DFT results

At the DFT-PBEsol level, Al2AsP (P-4m2) shows an isotropic shear modulus μ (Hill approximation) of 42.50 GPa, an E_Hill of 108.2 GPa, a max. Γ phonon freq. (computed cell) of 412.9 1/cm, an E_mix (ref. AlAs and AlP, both F-43m) of 6.868 meV per atom, a polycrystalline Poisson's ratio ν (Hill average) of 0.273 and a polycrystalline longitudinal sound velocity of 6.663 km s⁻¹.